First-principles data

At the r2SCAN level, As1 Au1 Pt1 S2 (space group Cmc2₁) shows a magnetization M of 0.0 μB/atom.

At the r2SCAN level, As2 La1 Ni2 (space group I4/mmm) shows a magnetization M of 0.0 μB/atom.

At the HSEsol level, In2GeS (space group I-42d) shows a magnetization M of 0.0 μB/atom.

At the HSE06+D3 level, Ba1 F4 Sn1 (space group P4/nmm) shows a magnetization M of 0.0 μB/atom.

At the r2SCAN level, B11 ZrAg shows a magnetization M of 0.0 μB/atom.

At the r2SCAN+rVV10 level, Al1 Nd1 O4 Sr1 (space group I4mm) (remark: 4f moments left out) shows a magnetization M of 0.0 μB/atom.

At the r2SCAN level, O4 Rb4 Th1 (space group C2/m) shows a magnetization M of 0.0 μB/atom.

According to r2SCAN, Nb2 O12 Pb4 Ti1 Zn1 (space group Pm) has a magnetization M of 0.0 μB/atom.

At the r2SCAN+D4 level, Bi1 Sb2 Te4 (space group R3̄m) shows a magnetization M of 0.0 μB/atom.

According to r2SCAN, Ca3 O6 Ru1 (space group P2₁/c) has a magnetization M of 0.2 μB/atom.

At the r2SCAN+rVV10 level, NP-LaPdSn shows a magnetization M of 0.0 μB/atom.

According to r2SCAN, La1 Se3 Y1 (space group Cmcm) has a magnetization M of 0.0 μB/atom.

According to r2SCAN, Nb4 Ni1 Sn2 (space group I4/mcm) has a magnetization M of 0.0 μB/atom.

At the r2SCAN level, Bi1 Te1 Zr3 (space group P2₁/m) shows a magnetization M of 0.0 μB/atom.

At the r2SCAN level, Nd6OsO12 (space group R-3) (remark: 4f moments left out; the magnetic order is undecided) shows a magnetization M of 0.1 μB/atom.

At the r2SCAN level, Ba2 Hf1 O6 Ti1 (space group P4mm) shows a magnetization M of 0.0 μB/atom.